First-principles data

Q: What does DFT-r2SCAN give for an O atom (bonded to 1 Ga and 2 Zn; 3.73 Å from the defect) at an O vacancy (charge 0; the missing O was bonded to 1 Ga and 3 Zn; nearest metals Zn at 1.5 Å, Zn at 1.6 Å, Zn at 1.9 Å, Ga at 1.9 Å and Zn at 3.7 Å) in Ga-Zn-O in the amorphous phase (Ga:Zn at. ratio 1:1) (remark: not checked against measurements; a learned potential made the glass; with the core hole its sign may differ)?
A: The initial-state O 1s binding-energy shift (relative to its element's mean in the defect-free film) is -0.13 eV and the initial-state O 1s binding-energy shift (relative to the same atom without the defect) is -0.04 eV.

Q: What does ωB97M-V/SMD//B3LYP-D4 give for NH₄⁺-assisted Ge–O cleavage by aqueous HF₂⁻ in the Ge(OH)₃-OGe(OH)₃ model of GeO₂ (3 additional explicit water molecules, 1 M preassociated etchant, associative pathway) (remark: this method missed its lab check)?
A: The Gibbs energy of the reactant complex relative to the separated reactants (25 °C) is 2.9 kJ/mol.